First-principles data

As2Sb2SeTe2S3, sheet; DFT-PBEsol; mean distance to the closest neighbouring atom: 2.609 Å; vertical distance between the top and bottom atoms: 7.328 Å; a-axis lattice constant: 3.861 Å; cell length b: 6.684 Å; mean interatomic distance between tellurium and its 3 nearest neighbouring atoms: 2.929 Å; mean interatomic distance between sulfur and its 3 nearest neighbouring atoms: 2.648 Å
Bi2Sb4Se3Te6 (C2/m), sheet, 2 layers; PBE+D3(BJ); mean distance to the closest neighbouring atom: 2.989 Å; vertical distance between the top and bottom atoms: 17.11 Å; average interlayer spacing: 9.907 Å
(100) Bi₂Se₃ surface (Pnma), 11.7-Å-thick slab; DFT-PBEsol; mean distance to the closest neighbouring atom: 2.766 Å; slab thickness d between the centres of the outermost atoms: 11.24 Å; shortest interatomic distance: 2.675 Å
(001) Hf₅CN₄ surface (I4/m), 6.8-Å-thick slab; DFT-PBE; mean distance to the closest neighbouring atom: 2.214 Å; slab thickness d between the centres of the outermost atoms: 4.773 Å; shortest interatomic distance: 2.149 Å
(112̄0) GaAlAsSb surface (R3m), 8.4-Å-thick slab; DFT-PBEsol; mean distance to the closest neighbouring atom: 2.503 Å; slab thickness d between the centres of the outermost atoms: 7.277 Å; shortest interatomic distance: 2.444 Å
B2 RuTi (Pm-3m), (110) surface, 12.9 Å film; DFT-PBEsol; mean distance to the closest neighbouring atom: 2.591 Å; slab thickness d between the centres of the outermost atoms: 10.82 Å; shortest interatomic distance: 2.500 Å
(100) ordered ZnSe₀.₅Te₀.₅ surface (Pmn2₁), 8.3-Å-thick slab; DFT-PBEsol; mean distance to the closest neighbouring atom: 2.446 Å; slab thickness d between the centres of the outermost atoms: 6.870 Å; shortest interatomic distance: 2.368 Å
(112̄0) ordered In₀.₂Ga₀.₈Sb surface (R3m), 8.8-Å-thick slab; DFT-PBEsol; mean distance to the closest neighbouring atom: 2.659 Å; slab thickness d between the centres of the outermost atoms: 7.740 Å; shortest interatomic distance: 2.628 Å
ordered HfTe₀.₇₅Se₁.₂₅, 2D slab; DFT-PBE; mean distance to the closest neighbouring atom: 2.734 Å; vertical distance between the top and bottom atoms: 3.728 Å; a-axis lattice constant: 7.655 Å; cell length b: 13.32 Å; mean interatomic distance between selenium and its 3 nearest neighbouring atoms: 2.688 Å; mean interatomic distance between tellurium and its 3 nearest neighbouring atoms: 2.900 Å
(010) PdAuSn₈ surface (C222), 17.4-Å-thick slab; DFT-PBEsol; mean distance to the closest neighbouring atom: 2.772 Å; slab thickness d between the centres of the outermost atoms: 14.29 Å; shortest interatomic distance: 2.726 Å
(112̄0) ordered Cd₀.₅Zn₀.₅S surface (R3m), 4.0-Å-thick slab; DFT-PBE; mean distance to the closest neighbouring atom: 2.325 Å; slab thickness d between the centres of the outermost atoms: 2.539 Å; shortest interatomic distance: 2.268 Å
(112̄0) Pd₂AuSn₂ surface (P3m1), 6.7-Å-thick slab; DFT-PBEsol; mean distance to the closest neighbouring atom: 2.682 Å; slab thickness d between the centres of the outermost atoms: 4.724 Å; shortest interatomic distance: 2.626 Å
In2GaAlP4 (Cm), (010) surface, 4.0 Å film; DFT (r2SCAN); mean distance to the closest neighbouring atom: 2.344 Å; slab thickness d between the centres of the outermost atoms: 2.669 Å; shortest interatomic distance: 2.282 Å
rock-salt YBi (Fm-3m), (001) surface, 9.4 Å film; DFT-PBEsol; mean distance to the closest neighbouring atom: 3.064 Å; slab thickness d between the centres of the outermost atoms: 6.473 Å; shortest interatomic distance: 3.005 Å
AgCuIn2S4 (I-4), (100) surface, 5.6 Å film; DFT-PBEsol; mean distance to the closest neighbouring atom: 2.292 Å; slab thickness d between the centres of the outermost atoms: 5.553 Å; shortest interatomic distance: 2.102 Å
Al4PAs2Sb (P3m1), (11-20) surface, 10.2 Å film; DFT (r2SCAN); mean distance to the closest neighbouring atom: 2.425 Å; slab thickness d between the centres of the outermost atoms: 9.230 Å; shortest interatomic distance: 2.285 Å
(112̄0) RhGe surface (P6₃mc), 3.7-Å-thick slab; DFT-PBE; mean distance to the closest neighbouring atom: 2.461 Å; slab thickness d between the centres of the outermost atoms: 1.401 Å; shortest interatomic distance: 2.461 Å
(112̄0) ordered In₀.₂₅Al₀.₇₅N surface (P3m1), 8.0-Å-thick slab; DFT-PBEsol; mean distance to the closest neighbouring atom: 1.879 Å; slab thickness d between the centres of the outermost atoms: 7.103 Å; shortest interatomic distance: 1.780 Å
(0001) ilmenite CdSnO₃ surface, 5.0-Å-thick slab; DFT-PBEsol; mean distance to the closest neighbouring atom: 2.084 Å; slab thickness d between the centres of the outermost atoms: 3.158 Å; shortest interatomic distance: 2.077 Å
(100) MoPtNi surface (Imm2), 4.0-Å-thick slab; DFT-PBEsol; mean distance to the closest neighbouring atom: 2.456 Å; slab thickness d between the centres of the outermost atoms: 2.711 Å; shortest interatomic distance: 2.226 Å
InGaSe2 (R3m), sheet, 3 layers; PBE+D3(BJ); mean distance to the closest neighbouring atom: 2.574 Å; vertical distance between the top and bottom atoms: 21.35 Å; average interlayer spacing: 8.118 Å
(110) Pt2Mo-type VNi₂ surface (Immm), 8.1-Å-thick slab; DFT-PBEsol; mean distance to the closest neighbouring atom: 2.408 Å; slab thickness d between the centres of the outermost atoms: 6.087 Å; shortest interatomic distance: 2.396 Å
HfWO₄, (010)-oriented film, ~10 Å slab cut parallel to {110} of the tetragonal parent structure, with S occupying the outermost O sites; DFT-PBE; mean distance to the closest neighbouring atom: 2.060 Å; vertical distance between the top and bottom atoms: 10.82 Å; substituent–host nearest-neighbor distance in the film: 2.310 Å
TaRu2Al (P4/mmm), (110) surface, 6.5 Å film; DFT-PBEsol; mean distance to the closest neighbouring atom: 2.590 Å; slab thickness d between the centres of the outermost atoms: 4.596 Å; shortest interatomic distance: 2.523 Å